According to r2SCAN+rVV10, Cs<sub>2</sub>Ac<sub>2</sub>HfS<sub>6</sub> in C2/m has a V<sub>zz</sub> at the Cs nucleus of -10.9 ×10²¹ V/m², an EFG asymmetry (Cs) of 0.22, a Cs NQCC (absolute value) of 0.904 MHz, a highest Cs NQR frequency of 0.193 MHz, a V<sub>zz</sub> at the Ac nucleus of 19.7 ×10²¹ V/m² and an EFG asymmetry (Ac) of 0.14.

According to r2SCAN+rVV10, La<sub>2</sub>Se<sub>2</sub>S in Cmc2<sub>1</sub> has a shortest La–S bond length of 2.80 angstrom and a shortest La–Se bond length of 2.98 angstrom.

At the r2SCAN+rVV10 level, KSrNpBr<sub>6</sub> in P-31c shows a net magnetic moment μ of 0.00 μB per atom.

According to r2SCAN, Rb<sub>2</sub>Al<sub>2</sub>SnSi in P4mm has a shortest Al–Si bond length of 2.64 angstrom, a shortest Al–Sn bond length of 2.80 angstrom, a shortest Rb–Si bond length of 3.50 angstrom and a shortest Rb–Sn bond length of 3.52 angstrom.